formula	space group	case	method	result
trigonal Ni$_2$Pt$_7$(10-10) surface	P-31m	top layer NiPt$_2$, then 3 Pt	r²SCAN	shift of the outer Ni atoms toward the vacuum, relative to the slab midplane -0.23 Å; shift of the outer Pt atoms toward the vacuum, relative to the slab midplane -0.14 Å
orthorhombic CeSb$_2$(1 1 0) surface	Cmce	top layer CeSb$_2$, then CeSb$_2$	r2SCAN+rVV10	shift of the outer Ce atoms toward the vacuum, relative to the slab midplane -0.22 Å
orthorhombic Sc$_3$Te(0 1 0) surface	Cmcm	top layer Te, then 2 Sc	r²SCAN	shift of the outer Te atoms toward the vacuum, relative to the slab midplane -0.01 Å
orthorhombic In$_2$GeS$_4$(1 0 0) surface	Pnma	top layer S, then Ge	r²SCAN	shift of the outer S atoms toward the vacuum, relative to the slab midplane 0.17 Å
tetragonal Rh$_2$FeSb(1 0 1) surface	I4/mmm	top layer a half-occupied layer of Sb, then Rh	r²SCAN	shift of the outer Sb atoms toward the vacuum, relative to the slab midplane 0.00 Å
hexagonal Zr$_3$Pd$_2$PtIn$_3$(10-10) surface	P-62m	top layer a half-occupied layer of ZrPtIn, then In	r²SCAN	shift of the outer Zr atoms toward the vacuum, relative to the slab midplane -0.39 Å; shift of the outer In atoms toward the vacuum, relative to the slab midplane 0.41 Å; shift of the outer Pt atoms toward the vacuum, relative to the slab midplane -0.28 Å
orthorhombic CdGeAsP(0 0 1) surface	I2$_1$2$_1$2$_1$	top layer a half-occupied layer of As, then CdGe	r²SCAN	shift of the outer As atoms toward the vacuum, relative to the slab midplane 0.13 Å
Ca2Ge	Pnma	(100) surface, ending in Ca over Ca	r²SCAN	shift of the outer Ca atoms toward the vacuum, relative to the slab midplane -0.53 Å
monoclinic SrLaMnTaO$_6$(0 1 0) surface	Pc	top layer O, then O and SrO	r2SCAN+U	shift of the outer O atoms toward the vacuum, relative to the slab midplane -0.32 Å
sillenite Bi$_{12}$SiO$_{20}$(3 1 0) surface	-	top layer Bi (out of Bi$_2$O$_3$), then a half-occupied layer of O, 3 O, a half-occupied layer of O, O, BiO$_3$ (out of Bi$_2$O$_3$) and Bi$_2$O	r²SCAN	shift of the outer Bi atoms toward the vacuum, relative to the slab midplane -0.07 Å
BiRuO4	C2/c	(301) surface, ending in BiRuO4 over BiRuO4	r²SCAN	shift of the outer Bi atoms toward the vacuum, relative to the slab midplane -0.43 Å; shift of the outer Ru atoms toward the vacuum, relative to the slab midplane -0.11 Å
monoclinic AgCdAlTe$_3$(0 1 0) surface	Cm	top layer AgCdAlTe$_3$, then AgCdAlTe$_3$	r2SCAN+rVV10	shift of the outer Al atoms toward the vacuum, relative to the slab midplane -0.70 Å; shift of the outer Cd atoms toward the vacuum, relative to the slab midplane -0.61 Å; shift of the outer Ag atoms toward the vacuum, relative to the slab midplane -0.69 Å